Calculated properties

r2SCAN+rVV10 gives hexagonal Bi2Ge2Te5 (space group P-3m1) a G of 24 GPa and an E of 58 GPa.
GGA-PBE gives Ta3Ni4Be2Si2 (space group #71) a G of 113 GPa and an E of 287 GPa.
r²SCAN predicts that LuNi2Si2 (space group #139) has a G of 75 GPa and an E of 193 GPa.
r²SCAN predicts that K3Ni4F12 (space group #229) has a G of 48 GPa and an E of 125 GPa.
r2SCAN+rVV10 gives TlAl2PS6 (space group #140) a G of 7 GPa and an E of 19 GPa.
r²SCAN predicts that Be6B2O9 (space group #1) has a G of 164 GPa and an E of 394 GPa.
r²SCAN predicts that NaPt6Zn4In (space group #139) has a G of 62 GPa.
r²SCAN gives ScCr2Al4 (space group I4/mmm) a G of 78 GPa and an E of 181 GPa.
r²SCAN predicts that HgF (space group #139) has a G of 16 GPa and an E of 43.1 GPa.
r2SCAN+rVV10 predicts that LiTlAs2O6 (space group #147) has a G of 36 GPa and an E of 90 GPa.
r²SCAN gives Y2Cu2In (space group #127) a G of 33 GPa and an E of 86 GPa.
GGA-PBE predicts that CoAl(BO3)2 (space group #148) has a G of 135.5 GPa and an E of 333 GPa.
r²SCAN gives KNaTa2O6 (space group #225) a G of 129.2 GPa and an E of 322 GPa.
r²SCAN gives VNi2Be (space group #225) (ISPIN = 1) a G of 35 GPa and an E of 100 GPa.
r²SCAN gives Au6BeSi (space group #148) (ISPIN = 1) a G of 12 GPa and an E of 34 GPa.
r²SCAN gives Pa2VS5 (space group #15) a G of 44.6 GPa and an E of 114 GPa.